Computed values

| crystal | symmetry | case | theory | γ<sub>surf</sub> [J/m2] |
|---|---|---|---|---|
| hafnium titanium molybdenum nitride Hf<sub>2</sub>TiMoN<sub>2</sub> | Amm2, orthorhombic | (010) slab, 14.9-Å-thick slab | DFT (PBEsol) | 2.65 |
| PdK<sub>2</sub>F<sub>3</sub>Br | Amm2, orthorhombic | (010) slab, 9.9-Å-thick slab | SevenNet-l3i5 (machine-learned potential) | 0.28 |
| ZrMnPt2 | I4/mmm | (100) surface, 10.0 Å film | PET-OMat-S (machine-learned potential) | 1.68 |
| HfTaB4 | P6/mmm | (11-20) surface, 9.3 Å film | r2SCAN+SOC | 2.77 |
| In2S3 | R-3c | (11-20) surface, 6.6 Å film | DFT (PBEsol) | 0.49 |
| Mn2Ge | P-62m | (10-10) surface, 11.1 Å film | DFT (r2SCAN) | 1.59 |
| MgZnS2 | I-42d | (110) surface, 7.8 Å film | DFT (r2SCAN) | 0.60 |
| intermetallic Sc<sub>3</sub>Pt<sub>2</sub>Ag<sub>3</sub> | P-62m, hexagonal | (10-10) slab, 12.5-Å-thick slab | DFT (r2SCAN) | 1.77 |
| intermetallic MgSc<sub>5</sub>Ni<sub>4</sub> | P4/mmm, tetragonal | (110) slab, 4.5-Å-thick slab | SevenNet-0 (machine-learned potential) | 1.02 |
| strontium gallium aluminum sulfide SrGaAlS<sub>4</sub> | P4/nbm, tetragonal | (100) slab, 11.0-Å-thick slab | PET-OMat-S (machine-learned potential) | 0.20 |
| intermetallic La<sub>2</sub>Zn<sub>3</sub>Al<sub>6</sub> | P-62m, hexagonal | (10-10) slab, 20.1-Å-thick slab | DFT (r2SCAN) | 1.35 |
| intermetallic Ra<sub>2</sub>Sn | Fm-3m, cubic | (111) slab, 4.9-Å-thick slab | DFT (PBEsol) | 0.30 |